Computed values

formula & symmetry & case & method & remark & surface energy [J m-2] \\
\hline
SrLaNi8B2 & P6/mmm & (11-23) surface, no spin & DFT (r2SCAN) & - & 1.7 \\
(111) Nd$_3$Au$_3$Sb$_4$ surface & I$\bar{4}$3d & - & r2SCAN+rVV10 & - & 1.2 \\
LaTi2Ir2 & I4/mmm & (103) surface & DFT (r2SCAN) & - & 1.7 \\
(001) Sr$_3$Ge$_2$Se$_7$ surface & P2$_1$/c & - & r2SCAN+rVV10 & - & 0.5 \\
(11$\bar{2}$0) AgCuGa$_2$O$_4$ surface & P$\bar{6}$m2 & - & DFT (r2SCAN) & - & 1.1 \\
(310) Th$_2$Al surface & I4/mcm & - & DFT (r2SCAN) & - & 1.4 \\
(10$\bar{1}$) TiTe$_3$ surface & P2$_1$/m & - & optB86b-vdW & - & 0.3 \\
(211) AcAg surface & Pm$\bar{3}$m & - & DFT (r2SCAN) & - & 0.8 \\
(110) Ruddlesden–Popper Sr$_3$Ti$_2$O$_7$ surface & I4/mmm & - & DFT (r2SCAN) & - & 1.1 \\
(103) CaPbTe$_2$ surface & I4$_1$/amd & - & r2SCAN+rVV10 & - & 0.5 \\
(130) Hg$_8$Cd$_7$TiO$_{16}$ surface & C2/m & - & DFT (r2SCAN) & - & 0.6 \\
(312) MgCdSn$_2$P$_4$ surface & I$\bar{4}$ & - & r2SCAN+rVV10 & may be polar & 1.0 \\